the Ti-Au-In compound TiAuIn2 [P4/mmm, no. 123] was studied in MACE-MPA-0 (machine-learned potential), where its elastic constant C44 equals 42.04 GPa, its Poisson's ratio (Hill average) equals 0.320, its longitudinal speed of sound in a polycrystal equals 3.691 km/s, its transverse speed of sound in a polycrystal equals 1.900 km/s and its elastic Debye temperature equals 235.3 K.